Computed values

## Zn2CuMg2 (Cmc2_1, #36)
r2SCAN results
resistivity times mean free path along worst axis: 30.1 ×10⁻¹⁶ Ω m²

## TcAc2O5 (I4/m, #87)
r2SCAN results
volume: 16.2 Å³ per atom

## Ta8NiSe8 (Pnma, #62)
r2SCAN results
mean Bader basin volume (Ni): 14.7 Å³
mean Bader basin volume (Ta): 15.1 Å³
mean Bader basin volume (Se): 24.9 Å³

## Ca2GeSe3 (Immm)
r2SCAN+rVV10 results
calculated least direct gap: 1.64 eV

## SrTcN3 (C2/c)
r2SCAN results
nearest neighbours (Tc–N): 1.71 Å
nearest neighbours (Sr–N): 2.51 Å

## ScLaGe2 (Pnma, #62)
r2SCAN results
states at the Fermi level: 0.60 per eV per atom

## Sn2Pd5Y2 (P4/mmm, #123)
r2SCAN results
remark: metallic, and in good metals electrons carry most of the heat
bulk over shear modulus: 3.72
longitudinal sound speed: 4.16 km/s
transverse sound speed: 1.85 km/s
mean sound speed: 2.09 km/s
Debye temperature: 230 K
minimum lattice thermal conductivity: 0.60 W/(m K)

## SrAlF5 (C2/c)
r2SCAN results
distance to the next valence band: 0.00 eV